First-principles data

At the r²SCAN molecular dynamics level, the recoil ejection of S from the surface of rearranged form of bare monoclinic HfO2(001), then modified (O replaced by S: 2.8 per nm²) (kick along the outward normal to the S atom, which has 2 S-Hf bonds to the surface and is outermost, 1.06 nm² cell at 0 K) (remark: not checked against measurements; from the kinematics of one elastic head-on hit from behind, so not a sputtering threshold) shows a He ion energy at which the maximum energy transfer equals the threshold recoil energy of 21.3 eV, a Ne ion energy at which the maximum energy transfer equals the threshold recoil energy of 8.85 eV, an Ar ion energy at which the maximum energy transfer equals the threshold recoil energy of 8.50 eV, a Kr ion energy at which the maximum energy transfer equals the threshold recoil energy of 10.5 eV, a Xe ion energy at which the maximum energy transfer equals the threshold recoil energy of 13.3 eV and a threshold electron energy for knock-on ejection of 111 keV.
According to r²SCAN molecular dynamics, the recoil ejection of I from the surface of slab of Si(100)-(2×1) with each dimer atom capped by one H and 1.7 caps per nm² subsequently exchanged for I (topmost I, bonded to 1 surface Si atom, initial velocity along the outward normal, 1.18 nm² supercell, T = 0 K) (remark: this method missed its lab check on differences between elements' cohesive energies; from the kinematics of one elastic head-on hit from behind, so not a sputtering threshold) has a He ion energy at which the maximum energy transfer equals the threshold recoil energy of 35.0 eV, a Ne ion energy at which the maximum energy transfer equals the threshold recoil energy of 8.77 eV, an Ar ion energy at which the maximum energy transfer equals the threshold recoil energy of 5.70 eV, a Kr ion energy at which the maximum energy transfer equals the threshold recoil energy of 4.34 eV, a Xe ion energy at which the maximum energy transfer equals the threshold recoil energy of 4.16 eV and a threshold electron energy for knock-on ejection of 201 keV.